Simulation summary

We ran HSE06 with spin–orbit coupling on triclinic TeSe [#1] and found that its undoped conductivity over relaxation time (best conducting, 600 K) is 0.0018 ×10¹⁸ per Ω m s, its undoped conductivity over relaxation time (best conducting, 900 K) is 0.067 ×10¹⁸ per Ω m s, its undoped conductivity over relaxation time (second, 600 K) is 0.00097 ×10¹⁸ per Ω m s, its undoped conductivity over relaxation time (second, 900 K) is 0.034 ×10¹⁸ per Ω m s, its undoped conductivity over relaxation time (third, 600 K) is 0.00079 ×10¹⁸ per Ω m s and its undoped conductivity over relaxation time (third, 900 K) is 0.027 ×10¹⁸ per Ω m s.

When triclinic Ge3Si13 [#1] is calculated with HSE06 with spin–orbit coupling, the undoped conductivity over relaxation time (600 K) is 0.00033 ×10¹⁸ per Ω m s and the undoped conductivity over relaxation time (900 K) is 0.020 ×10¹⁸ per Ω m s.

We ran r2SCAN with spin–orbit coupling on monoclinic Y2CrN4 [#11] and found that its undoped conductivity over relaxation time (best conducting, 900 K) is 0.0023 ×10¹⁸ per Ω m s, its undoped conductivity over relaxation time (second, 900 K) is 0.0010 ×10¹⁸ per Ω m s and its undoped conductivity over relaxation time (third, 900 K) is 0.00059 ×10¹⁸ per Ω m s.

When Hg2GeO4 [Fddd] is calculated with r2SCAN with spin–orbit coupling (remark: The undoped crystal's own electrons and holes change the coefficient by 10 μV/K or more up to 10¹⁸ per cm³ at 900 K, and the second set's often at heavier doping and lower temperature too. Those values hang on the gap, and on giving electrons and holes the same relaxation time. r2SCAN usually makes a gap too narrow. HSE06 gives these bands a gap of 2.47 eV), the undoped conductivity over relaxation time (900 K) is 0.0012 ×10¹⁸ per Ω m s.

We ran r2SCAN with spin–orbit coupling on orthorhombic BiInTe [#62] (remark: The undoped crystal's own electrons and holes change the coefficient by 10 μV/K or more up to 10¹⁹ per cm³ at 600 K and up to 10²⁰ at 900 K, and the second set's often at heavier doping and lower temperature too. Those values, of which some even have their sign reversed, hang on the gap, and on giving electrons and holes the same relaxation time. r2SCAN usually makes a gap too narrow. HSE06 gives these bands a gap of 0.37 eV) and found that its undoped conductivity over relaxation time (300 K) is 0.0098 ×10¹⁸ per Ω m s, its undoped conductivity over relaxation time (600 K) is 0.41 ×10¹⁸ per Ω m s and its undoped conductivity over relaxation time (900 K) is 1.8 ×10¹⁸ per Ω m s.

We ran r2SCAN with spin–orbit coupling on orthorhombic Ag2SO4 [Fddd] and found that its undoped conductivity over relaxation time (900 K) is 0.00035 ×10¹⁸ per Ω m s.

We ran HSE06 with spin–orbit coupling on trigonal CaAg2Te2 [#164] and found that its undoped conductivity over relaxation time (a, 900 K) is 0.00016 ×10¹⁸ per Ω m s and its undoped conductivity over relaxation time (c, 900 K) is 0.00024 ×10¹⁸ per Ω m s.

We ran r2SCAN with spin–orbit coupling on C6H4CuN5 [P-1] (remark: The holes are so heavy that they may hop rather than move in bands, which the calculation assumes) and found that its undoped conductivity over relaxation time (best conducting, 900 K) is 6.4e-05 ×10¹⁸ per Ω m s, its undoped conductivity over relaxation time (second, 900 K) is 4.6e-05 ×10¹⁸ per Ω m s and its undoped conductivity over relaxation time (third, 900 K) is 2.4e-05 ×10¹⁸ per Ω m s.